Computed values

Task: estimate the anisotropic Eliashberg theory in r²SCAN result for Er3RhZn2 (P-3m1, No. 164).
Answer: anisotropic Eliashberg T$_{c}$ (r2SCAN, with any spin-orbit correction) 0.4 K

Q: What does anisotropic Eliashberg theory in r²SCAN give for Ti3RhC2 (P63/mmc)?
A: The anisotropic Eliashberg T$_{c}$ (r2SCAN, with any spin-orbit correction) is 0.0 K.

Q: What does anisotropic Eliashberg theory in r²SCAN give for tetragonal Sc$_{4}$SiSe$_{3}$ (No. 139)?
A: The anisotropic Eliashberg T$_{c}$ (r2SCAN, with any spin-orbit correction) is 0.0 K.

Task: estimate the anisotropic Eliashberg theory in r²SCAN result for rhombohedral Zr$_{2}$CS (No. 166) (spin-orbit: if heavy).
Answer: anisotropic Eliashberg T$_{c}$ (r2SCAN, with any spin-orbit correction) 0.3 K

Task: estimate the anisotropic Eliashberg theory in r²SCAN result for orthorhombic Ti$_{6}$ON$_{2}$ (No. 58) (spin-orbit: if heavy).
Answer: anisotropic Eliashberg T$_{c}$ (r2SCAN, with any spin-orbit correction) 0.0 K

Task: estimate the anisotropic Eliashberg theory in r²SCAN result for Ti4C3O (R-3m).
Answer: anisotropic Eliashberg T$_{c}$ (r2SCAN, with any spin-orbit correction) 10.4 K

Task: estimate the anisotropic Eliashberg theory in r²SCAN result for ZnSc6S4 (Cmcm).
Answer: anisotropic Eliashberg T$_{c}$ (r2SCAN, with any spin-orbit correction) 0.5 K

Task: estimate the anisotropic Eliashberg theory in r²SCAN result for tetragonal RhCaGe (No. 129) (spin-orbit: if heavy).
Answer: anisotropic Eliashberg T$_{c}$ (r2SCAN, with any spin-orbit correction) 0.0 K